Calculated properties

Mo2CoIr2Si4 (Imm2) by r2SCAN → D(E) averaged from about 0.4 eV below to about 0.4 eV above EF 0.496 states/eV per atom, mixing energy relative to Mo2Co3Si4 and Mo2Ir3Si4 in the Imm2 structure 24.24 meV atom⁻¹
Ti3Te5 (No. 2), neutral tellurium-site vacancy (site 3 of 5), 32 atoms/cell by r²SCAN+SOC → D(E) averaged from about 0.4 eV below to about 0.4 eV above EF 0.779 states/eV per atom
WTiMo2S8 (No. 156), chromium-on-molybdenum substitution (site 1 of 2), 1 out of 6 by HSE06+D3(BJ) → D(E) averaged from about 0.4 eV below to about 0.4 eV above EF 0.089 states/eV per atom
YNi4Zn8 (No. 12) by HSE06 → D(E) averaged from about 0.4 eV below to about 0.4 eV above EF 0.384 states/eV per atom
SrMg4Ga2 (No. 65) by optB88-vdW → D(E) averaged from about 0.4 eV below to about 0.4 eV above EF 0.405 states/eV per atom
SrMgIrGe2 (No. 119), lead-on-germanium substitution, 1 out of 10 by HISS → D(E) averaged from about 0.4 eV below to about 0.4 eV above EF 0.429 states/eV per atom
ScCu4ZnAl2 (No. 123), silicon-on-aluminum substitution (8-fold site), 1 out of 8 by r2SCAN → D(E) averaged from about 0.4 eV below to about 0.4 eV above EF 0.362 states/eV per atom
ZrNb2CN2 (No. 164), tantalum-on-zirconium substitution, 1 out of 4 by HSE06 → D(E) averaged from about 0.4 eV below to about 0.4 eV above EF 0.318 states/eV per atom